* NbW(100) surface in #65, 8.0 Å thin film: SevenNet-0 (machine-learned potential) E_surf 3.4 J m-2
* Al3InP2Sb2 in P1, neutral P vacancy (next to 2 Al and 2 In), 32-atom cell: DFT (PBE) (remark: doubtful) total magnetic moment per cell 0.319 Bohr magnetons, highest spin magnetic moment among all atomic sites 0.021 Bohr magnetons
* Bi2O2Te(101) surface in #139, 3.8 Å thin film: DFT (PBEsol) electron affinity (EA) 3.7 eV
* cubic YSn3: DFT (PBE) density of states N(E) averaged over approximately E_F ± 0.4 eV 0.507 states/eV per atom
* Zn2GaAl3O8 in #1, neutral oxygen vacancy (site 7 of 8), 28-atom supercell, elemental reference states: DFT (PBEsol) E_form 4.1 eV
* BiSbS3 in #11, sheet, 1 monolayer: PBE+D3(BJ) (remark: doubtful) directional harmonic mean hole mass ⟨1/m_h*⟩⁻¹ 0.713 m_e
* In2SeS in #8, sheet, 1 monolayer: r2SCAN+rVV10 E_form -0.7 eV/atom
* Pb2ZrTiO6(010) surface in #38, 12.0 Å thin film: DFT (PBEsol) ionization potential (IP) 5.5 eV
* NiCuAl2 in #123: DFT (PBE) volume 13 Å^3/atom
* Li4Zn4As3P in #215, substitutional silver impurity at the zinc site, 1 in every 8 substituted: DFT (PBEsol) unit-cell parameter a 5.846 Å, mean dopant–neighbour distance over the 4 closest atoms 2.588 Å, relative variation of the volume per atom 0.902 %
* BiNbC2 in #160, sheet, 1 monolayer: PBE+D3(BJ) average electron effective mass 0.29 m_e
* SnSiGe2 in #186, +0.8% biaxial strain in the (0001) plane, indexed on the ordered cell: r2SCAN meta-GGA density of states N(E) averaged over approximately E_F ± 0.4 eV 0.047 states/eV per atom
* Ta6Mo(001) surface in #12, 7.2 Å thin film: DFT (PBE) density of states N(E) averaged over approximately E_F ± 0.2 eV 1.044 states/eV per atom
* CdGa2S4 in #40: PET-MAD-S 1.6 (machine-learned potential) Debye temperature from elastic constants 268.4 K; vs experiment: CdGa2S4 (phase not stated): Debye temperature = 394 K (100 K, calorimetric, effective value from heat capacity at the stated temperature)
* AgCoO2(11-20) surface in #166, 5.7 Å thin film: PET-OMAD-S (machine-learned potential) E_surf 1.5 J m-2
* Al2CTe in #160, neutral aluminum vacancy (4-fold site), 28-atom supercell, elemental reference states: MACE-MPA-0+D3(BJ) (machine-learned potential) E_form 1.6 eV